Compound & Space group & Case & Theory & Work function [eV] \\
\hline
tetragonal Al₄V₅(110) surface & I4/mmm, No. 139 & 18.4 Å slab & r²SCAN+D3(BJ) & 4.64 \\